Simulation summary

Task: estimate the PBEsol result for TaP (space group I41md) (-2.4% uniaxial strain along [110]).
Answer: lowest optical phonon frequency at Γ (imaginary shown as negative) 144.0 1/cm

Q: What does SevenNet-0 (machine-learned potential) give for NaAgPtBr6 (space group #149)?
A: The modulus of rigidity (Hill average) is 5.50 GPa, the Young's modulus E in the Hill approximation is 14.91 GPa, the c11 is 29.14 GPa, the c12 is 18.32 GPa, the c13 is 10.48 GPa and the c33 is 21.46 GPa.

Task: estimate the r2SCAN+rVV10 result for NiAgCu3 (space group #44) (+3% biaxial strain in the (001) plane).
Answer: electronic DOS in a window of about ±0.2 eV centered on the Fermi energy 0.410 states/eV per atom

Q: What does MS-B86bl give for ScZrRuCo (space group #216) (on the lattice of ScZrRuIr) (remark: doubtful: the cells may be in different spin or electronic states, so their differences needn't come from the stated change)?
A: The electronic DOS in a window of about ±0.2 eV centered on the Fermi energy is 0.428 states/eV per atom and the mean Fermi velocity ⟨vF⟩ is 4.898 10⁵ m/s.

Q: What does HISS give for LiGaSe2 (space group I-42d)?
A: The Debye temperature from elastic constants is 260.3 K.

Task: estimate the HSEsol result for Li3Ga (space group #225).
Answer: cell volume per atom 15.7 Å^3/atom

Q: What does PET-OMat-S (machine-learned potential) give for ScAu4 (space group I4/m) (+0.8% uniaxial strain along [110]) (remark: without LO-TO splitting)?
A: The highest phonon wavenumber at q = 0 (without LO–TO splitting) is 204 1/cm.

Q: What does r2SCAN+rVV10 give for SnGe3S4 (space group Pm) (+1.2% biaxial strain in the (001) plane)?
A: The lowest optical phonon frequency at Γ (imaginary shown as negative) is 46.25 1/cm.

Q: What does r2SCAN give for B4PAs2Sb (space group #25)?
A: The E_f is -0.04 eV per atom.

Task: estimate the mTASK result for Na4H2O2BrCl (space group Pm).
Answer: effective mass of electrons 0.48 mₑ

Task: estimate the PET-MAD-S 1.6 (machine-learned potential) result for SnGe3C2 (space group #156) (at 5 GPa) (remark: without LO-TO splitting).
Answer: highest phonon wavenumber at q = 0 (without LO–TO splitting) 706 1/cm

Q: What does PBEsol give for AgCuGa2O4 (space group P-6m2) (remark: without LO-TO splitting)?
A: The highest phonon wavenumber at q = 0 (without LO–TO splitting) is 724 1/cm.

Q: What does HSE06+BSE give for lithium magnesium borate (space group #2)?
A: The lowest direct exciton binding energy is 1.147 eV and the refractive index at 589 nm including excitonic effects is 1.685.

Task: estimate the PBEsol result for MnCo (space group #187).
Answer: electronic DOS in a window of about ±0.2 eV centered on the Fermi energy 1.299 states/eV per atom, mean Fermi velocity ⟨vF⟩ 3.180 10⁵ m/s, modulus of rigidity (Hill average) 160.8 GPa, Young's modulus E in the Hill approximation 410.7 GPa, c11 510.7 GPa and c12 234.2 GPa

Task: estimate the HSE06+D3 result for Mo2WSe6 (space group #8).
Answer: computed electronic band gap 1.54 eV

Task: estimate the HSE03 result for LiCa2Mg3Au6 (space group #65).
Answer: computed electronic band gap 0.00 eV

Task: estimate the LDA result for RbNaO (space group #216).
Answer: computed smallest valence-to-conduction band gap at the same k-point 2.049 eV

Q: What does rSCAN give for NiSnTe2 (space group #166)?
A: The E_f is -0.07 eV per atom.

Q: What does PET-OMat-S (machine-learned potential) give for WRuCoNi (space group #47) (+3% biaxial strain in the (001) plane)?
A: The E_strained − E_unstrained is 27.82 meV per atom and the mean in-plane stress σ∥ (positive = tensile) is 10.94 GPa.

Q: What does MS-PBEl give for MgTi5 (space group #187) (at 5 GPa)?
A: The cell volume per atom is 17.3 Å^3/atom.

Task: estimate the SOGGA result for KTlPb2Br6 (space group #146).
Answer: effective mass of electrons 0.70 mₑ

Q: What does r2SCAN give for BaSrCa2O2S2 (space group #156)?
A: The effective mass of electrons is 0.39 mₑ.

Q: What does PBEsol give for Pt4Pd3Si (space group #139) (remark: without LO-TO splitting)?
A: The highest phonon wavenumber at q = 0 (without LO–TO splitting) is 254 1/cm.

Q: What does LDA give for Mg4S2SeTe (space group #12) (remark: doubtful)?
A: The direction-averaged hole mass mh (harmonic mean) is 0.391 mₑ.

Q: What does r2SCAN+SOC give for CaLa2Pt3 (space group #123)?
A: The electronic DOS in a window of about ±0.4 eV centered on the Fermi energy is 0.480 states/eV per atom.

Q: What does r2SCAN give for Zr3NiO (space group #63) (+1% biaxial strain in the (001) plane)?
A: The unit cell dimension a is 3.368 angstrom, the unit-cell parameter b is 11.05 angstrom, the c is 8.725 angstrom, the volumetric mass density is 7.122 g/cc, the mean nearest-neighbour distance is 2.375 angstrom and the shortest bond length from Ni to its first coordination sphere is 2.659 angstrom.

Task: estimate the LDA result for TiGeO4 (space group I-4m2) (+2% biaxial strain in the (001) plane, other dimensions held).
Answer: E_strained − E_unstrained 12.14 meV per atom and mean in-plane stress σ∥ (positive = tensile) 8.390 GPa

Q: What does vdW-DF2 give for SnWS2Te2 (space group #156) (remark: doubtful)?
A: The electronic DOS in a window of about ±0.2 eV centered on the Fermi energy is 0.439 states/eV per atom.

Q: What does r2SCAN give for Sn3Si6C (space group #44) (+2% biaxial strain in the (001) plane)?
A: The lowest optical phonon frequency at Γ (imaginary shown as negative) is -120.1 1/cm.

Q: What does HSE06 give for Sn2TaSe4Te2 (space group #12)?
A: The electronic DOS in a window of about ±0.4 eV centered on the Fermi energy is 0.277 states/eV per atom.

Q: What does r2SCAN give for RbNCO (space group #160) (remark: without LO-TO splitting)?
A: The highest phonon wavenumber at q = 0 (without LO–TO splitting) is 2253 1/cm.

Task: estimate the r2SCAN+SOC result for TaNbMo6 (space group #123).
Answer: electronic DOS in a window of about ±0.2 eV centered on the Fermi energy 0.463 states/eV per atom